First-principles data

non-crystalline InGaZnO4 formed by cooling at 3 kelvin per picosecond, O atom (bonded to 2 In, 1 Ga and 1 Zn; 2.71 Å from the defect) at interstitial H (charge -1; as H on metal; nearest metals Zn at 1.6 Å, Zn at 1.9 Å, In at 2.5 Å, Zn at 2.7 Å and In at 2.8 Å); r²SCAN (remark: such values missed their lab check; a learned potential made the glass; usually not the lowest form at this charge; includes a lasting rearrangement of the glass; the sign means little, as η is near 1); oxygen-17 quadrupolar coupling C_Q: -2.41 MHz; η_Q: 0.92
diamond cubic Si in Fd-3m, C on Si's site next to interstitial C, in its lowest form at each charge; r²SCAN (remark: the spin is unsure); lowest eigenvalue of the elastic dipole tensor in charge state 0 (positive for lattice expansion): -9.1 eV; P_2 (q = 0), elastic dipole tensor eigenvalue with P_1 ≤ P_2 ≤ P_3 (positive for expansion): -9.1 eV; largest eigenvalue of the defect force-dipole tensor at charge 0 (positive when the defect expands the lattice): 5.9 eV
Ir(MeCp) adsorbed on Ir(111); optB88-vdW//rev-vdW-DF2 (remark: the same calculation in rev-vdW-DF2 missed its lab check); formation energy E_f with respect to solid iridium and gaseous CH4 and H2: 5.20 eV
alpha-GeTe in R3m, Zn atom occupying a Ge lattice site; DD-RSH-CAM (remark: a further charge may be stable; this method missed its lab check); only stable charge state: 0.00 e
α-cristobalite SiO2(101) with 4.9 Q³ silanols/nm², C atom (in C6H16HfN2; bonded to 3 H and N; one of 2 alike) of the adsorbed product of the step O-Hf(NEtMe)3* + H → O-Hf(NEtMe)2* + HNEtMe (earlier: Hf(NEtMe)4 binds at O-H and loses NEtMe as HNEtMe), surface coverage 0.61 nm⁻²; PBEsol ΔSCF on r2SCAN+rVV10 geometries (remark: its lab check passed, but had no case like this; the product may have lower forms); C 1s XPS peak position on a binding-energy scale zeroed at the adsorbate-free surface's vacuum level and calibrated with one measured line: 290.89 eV
bare Ru(0001), C atom (bonded to 3 H and N, and to Ru of the surface; one of 2 alike) of intact adsorbed Ta(NMe2)5, coverage 0.99 per nm²; RPBE ΔSCF on r2SCAN+rVV10 geometries (remark: not checked against measurements; at best metastable, as a reacted form is lower); C 1s binding energy plus the adsorbate-free surface's work function, minus the 1s binding energy of C bonded to 3 H and N in gas-phase Ta(NMe2)5: -0.54 eV
non-crystalline HfO2, reaction Hf-O + H2 → Hf-H + H-O of one molecule with one Hf-O bond, TS for attack on Hf with 7 O ligands, at one bond of length 1.92 Å selected for a low transition state, leaving O attached to 2 Hf at 113° relative to the bond; r2SCAN+rVV10 (remark: a learned potential made the glass; other bonds change too; the attacked bond doesn't fully break; a higher saddle may lie on the way); imaginary frequency (rest of the glass fixed): 775 1/cm; Hf···O separation of the attacked centre and the leaving atom: 2.02 Å; distance of the molecule's attacking hydrogen atom from the attacked hafnium atom: 2.80 Å; interatomic distance between the reacting molecule's attacking H and the migrating H: 1.05 Å; O(leaving)–H(transferred) distance: 1.20 Å
the (021) twin boundary in MnP-type NiSi; RPBE (remark: not checked against measurements); work of separation per unit area: 2.40 J/m²
process CHBrI2(g) + e⁻ → CHI2(g) + Br⁺(g) + 2e⁻; PBE0-D3(BJ)//ωB97X-D3(BJ); thermodynamic threshold (T = 0 K): 14.19 eV
the gas-phase dissociation VCl3(NMe2)⁻ → VCl2(NMe2) + Cl⁻; ωB97M-V//ωB97X-D3(BJ) (remark: not checked against measurements); dissociation energy at 0 K: 2.81 eV
a free-standing (111) film of 5 cation layers cut from monoclinic (P21/c) ZrO2, with 2 H2O taken up on each face per 49 Å² cell; LDA on r2SCAN+rVV10 geometries (remark: not checked against measurements); formation energy relative to monoclinic P21/c bulk and gas-phase H2O at 0 K: 73.6 meV per cation